{"formula": "Co3 Fe2 Mn2", "sg": "Imm2", "xc": "MEAM (force field)", "cell volume per atom [Å3/atom]": 11.6}
{"formula": "Be1 P2 Si1", "sg": "Pmn21", "xc": "SOGGA11", "cell volume per atom [Å3/atom]": 16.5}
{"formula": "As2 Ba1 Ir1 Ni1", "sg": "I-4m2", "xc": "PBEsol", "cell volume per atom [Å3/atom]": 20.1}
{"formula": "Au8 Fe1 Mn3 Zn4", "sg": "Pm-3m", "xc": "PBEsol", "cell volume per atom [Å3/atom]": 15.3}